DFT results

Task: estimate the r2SCAN-D4//PBE0-D3(BJ) result for the gas-phase reaction Fe(hfac)3 + H2O → Fe(OH)(hfac)2 + Hhfac (hfac: hexafluoroacetylacetonato) (remark: not checked against measurements; a ground state's spin is unsure).
Answer: enthalpy of reaction at 298 K 73.7 kJ/mol

Task: estimate the ωB97M(2)//PBE0-D3(BJ) result for the gas-phase reaction SnH3F → SnH2 + HF (remark: not checked against measurements).
Answer: enthalpy of reaction at 298 K 134.6 kJ/mol